ZnTe (110) (F-43m)/InGaSb2 (112) (P-4m2) [zincblende (110)] junction
functional: r2SCAN+rVV10 with HSE06 band edges
remark: not checked against measurements
Ev(ZnTe) - Ev(InGaSb2): -0.76 eV
Ec(ZnTe) - Ec(InGaSb2): 1.16 eV

ZrB2 on top of Si (001)
functional: r2SCAN
interfacial energy: 2.03 J m-2

1L-MoS2 channel with an a-Al0.8B0.2O1.5 dielectric
functional: dielectric-dependent PBE0
remark: a learned potential made the glass; this method failed its lab check
calculated insulator bandgap Eg: 7.682 eV

Gd3Si5 on top of Ge (111)
functional: r2SCAN with HSE06 band edges
remark: 4f levels left out
n-type Schottky barrier height: 0.12 eV
p-type Schottky barrier height: 0.54 eV

RbO (001) (Immm)/K2PdCl4 (201) (P4/mmm) junction
functional: r2SCAN+rVV10 with HSE06 band edges
Ev(RbO) - Ev(K2PdCl4): 1.72 eV
Ec(RbO) - Ec(K2PdCl4): 2.17 eV

Cr (110) on top of anti-CdI2-structured Ta2C (01−11)
functional: r2SCAN+rVV10
interfacial cleavage energy: 3.93 J m-2
Wad (capped at 2γ_metal): 3.93 J m-2
angle of contact: 75 °
interface distance d_int: 2.15 Å

ZnSiAs2 (101) (I-42d)/ZnGeAs2 (101) (I-42d) junction, lattice match 2
functional: r2SCAN+rVV10 with HSE06 band edges
remark: not checked against measurements
Ev(ZnSiAs2) - Ev(ZnGeAs2): -0.26 eV
Ec(ZnSiAs2) - Ec(ZnGeAs2): 0.41 eV

ZnO/MgZnO (Mg content 18.75%) heterojunction grown on GaN(10−10)
functional: HSE06 + spin-orbit coupling
Ec(Mg0.1875Zn0.8125O) - Ec(ZnO): 0.233 eV
calculated band gap of ZnO: 2.475 eV
calculated band gap of Mg0.1875Zn0.8125O: 2.847 eV

crystalline NbAlN2–a-Al2O3 interface, interfacial oxygen 7 nm⁻²
functional: r2SCAN with HSE06 band edges
remark: a learned potential made the glass; doubtful
p-type Schottky barrier height: 3.353 eV

P63/mmc MoSe2(0001) on R-3c Al2O3(0001)
functional: r2SCAN+rVV10 with HSE06 band edges
Ev(MoSe2) - Ev(Al2O3): 2.03 eV
Ec(MoSe2) - Ec(Al2O3): -4.77 eV

Ni2Si on top of Si (110), with interfacial Ca
functional: r2SCAN with HSE06 band edges
remark: this method failed its lab check
n-type Schottky barrier height: 0.36 eV
p-type Schottky barrier height: 0.76 eV

ZrRu (100) (Pm-3m) on a RuIn3 (100) (P4_2/mnm) substrate
functional: r2SCAN+rVV10
remark: this method failed a lab check: work of separation
work of separation (WoS): 3.47 J m-2

VAu2 on ZnO(000-1)
functional: r2SCAN
interfacial energy: 0.97 J m-2

Gd on AlN(10-10)
functional: r2SCAN
interfacial energy: 0.81 J m-2

SrBr2 (110) (P4/n)/CdCN2 (01-12) (R-3m) junction
functional: r2SCAN+rVV10 with HSE06 band edges
Ev(SrBr2) - Ev(CdCN2): -1.40 eV
Ec(SrBr2) - Ec(CdCN2): 0.51 eV

ZrO2 (111) (Fm-3m) (distorted by relaxation) on an Ir (111) (Fm-3m) substrate
functional: r2SCAN+rVV10
remark: it rests on a soft mode; this method missed its lab check
out-of-plane static dielectric constant of the film: 35.9